DFT results

Crystal	Symmetry	System	Method	Remark	Result
HfZr2S3Se3	Cm	-	r²SCAN+D3(BJ)	-	calculated band gap 0.86 eV
Ni₂RhTe₆	P3̄1m	-	r²SCAN	-	lattice constant a 6.773 angstrom; lattice constant c 5.477 angstrom; density 7.524 g/cm³; average nearest-neighbor distance 2.588 angstrom; minimum nearest-neighbour distance 2.580 angstrom
TiZr₂Te₆	C2/m	2D sheet, 2 ML	rVV10	-	E_vac − E_F 5.04 eV
AuI	C2/m	-	rVV10	-	effective mass of electrons 0.34 m_e
2H beta-CuCNS	-	Rh_Cu, 1 of 8 replaced	PET-OMat-S (machine-learned potential)	-	energy of substitution 1.65 eV
K₄RbCsO₂Cl₂	P4/m	-	HSE06	-	calculated band gap 1.73 eV
Mg2CdSe3	Cc	As substituting for Se (site 2 of 3), 1 in 18	WC	doubtful: it includes the strain energy of another functional's geometry	energy of substitution 2.85 eV
HgCd₂Se₂Te(010) slab	Cm	film thickness 6.6 Å	SG4	-	E_vac − E_CBM 4.03 eV
CuCo₂Nb(110) slab	Fm3̄m	film thickness 10.2 Å	vdW-DF2	-	average DOS within approximately ±0.2 eV of the Fermi level 0.771 states/eV per atom
Sr₂Si	Pnma	-	HSE06	-	calculated E_g (direct) 0.753 eV
ZrTe	P6̄m2	W_Zr, 1 of 18 replaced	GGA-PBEsol	-	average DOS within approximately ±0.4 eV of the Fermi level 0.391 states/eV per atom
YLa₄Se₅(110) slab	I4/mmm	film thickness 8.9 Å	GGA-PBEsol	-	E_vac − E_F 2.39 eV
AlGa₄ScN₆	P3m1	neutral V_N (site 4 of 6), 36 atoms/cell	GW (G0W0@r²SCAN)	-	calculated maximum gap around the Fermi energy 1.508 eV; calculated gap between the highest occupied and lowest unoccupied levels 1.240 eV
YPdGa2	Cmcm	neutral Pd-on-Y antisite, 32-atom cell, from the pure elements	r²SCAN+D3(BJ)+SOC	-	defect formation enthalpy ΔH_f 2.50 eV
eta-Mn₃N₂(110) slab	-	film thickness 4.0 Å	HSE06	not the ground state	net magnetic moment μ 2.60 μB per atom
ordered GaP₀.₅Sb₀.₅	P1	neutral Gaᵢ, 24-atom host supercell, chemical potentials taken from the elemental phases	r²SCAN	doubtful	defect formation enthalpy ΔH_f 2.54 eV
NiHf₆Se₂(101̄0) slab	P6̄2m	film thickness 12.7 Å	r²SCAN	-	average DOS within approximately ±0.2 eV of the Fermi level 0.793 states/eV per atom
AmP	Fm-3m	(110) surface, 6.0 Å film	HSE06	-	average DOS within approximately ±0.2 eV of the Fermi level 0.368 states/eV per atom; spin polarisation near the Fermi level 78.23 %; largest single-site spin moment (m_max) 6.092 μB
CaCl2	P42/mnm	(101) surface, 13.9 Å film	r²SCAN+D3(BJ)	doubtful: the cells may differ in a second way, such as a distortion that only some of them made, so their differences needn't come from the stated change	surface energy per unit area 0.42 J m-2
SnSi₃CGe₃	Pmm2	B_C, 1 of 4 replaced	LDA	doubtful: it includes the strain energy of another functional's geometry	energy of substitution -1.13 eV
In₂PdSc	Cmcm	-	GGA-PBEsol	-	lowest optical phonon frequency at Γ (imaginary shown as negative) 69.36 cm^-1
NbTi(110) slab	I4/mmm	film thickness 14.7 Å	HISS	-	average DOS within approximately ±0.2 eV of the Fermi level 1.169 states/eV per atom
Pd₃ScMg₂	P4/mmm	-	MS-B86bl	-	average DOS within approximately ±0.4 eV of the Fermi level 0.436 states/eV per atom
RhNdSi₃(100) slab	I4mm	film thickness 4.2 Å	SevenNet-l3i5 (machine-learned potential)	-	surface energy per unit area 1.12 J m-2
InIr₂O₆	P3̄1m	neutral V_O, 27-atom host supercell, chemical potentials taken from the elemental phases	GGA-PBEsol	doubtful	defect formation enthalpy ΔH_f 2.32 eV
ordered Mg₀.₂Zn₀.₈Zr(101) slab	P4/mmm	film thickness 9.7 Å	r²SCAN+SOC	-	average DOS within approximately ±0.2 eV of the Fermi level 0.930 states/eV per atom
Cu2HfSe3	C2/m	(110) surface, 7.5 Å film	HLE16	-	calculated E_g (direct) 1.591 eV
GaS	C2/m	2D sheet, thickness 1 layer	r²SCAN+D3(BJ)	doubtful	directional harmonic mean hole mass ⟨1/m_h*⟩⁻¹ 1.073 m_e
Pb₃O₄	Pbam	Tl_Pb (site 1 of 2), dopant: Tl, 16.7%	GGA-PBEsol	doubtful	M_tot per cell 0.132 μB; largest single-site spin moment (m_max) 0.012 μB
Sn₄Au₃AgLa₂	P4̄m2	-	r²SCAN	-	lattice constant a 4.646 angstrom; lattice constant c 11.35 angstrom
Ca₆Si₂O	P2₁/c	Mg_Ca (site 1 of 3), 1 of 24 replaced	r²SCAN+D3(BJ)	-	calculated maximum gap around the Fermi energy 0.441 eV; calculated gap between the highest occupied and lowest unoccupied levels 0.441 eV
Zn₃PtRhIrY₃	P3	neutral Rhᵢ, 27-atom host supercell, chemical potentials taken from the elemental phases	HSE06	doubtful: it includes the strain energy of another functional's geometry	defect formation enthalpy ΔH_f 1.14 eV